Calculated properties

According to PBEsol+DMFT, Fe4 Ni1 Pt3 in Pmmm, #47 (in the unit cell of Fe4Co3Ni) has a largest persistent d-electron local moment in the paramagnet of 2.176 μB and a largest instantaneous d-shell moment m_inst of 2.501 μB.
According to vdW-DF-cx, Ag2 Sn1 Tl3 Zr2 in Fmmm, #69 has a density of states within about 0.2 eV of the Fermi energy of 0.429 states/eV per atom.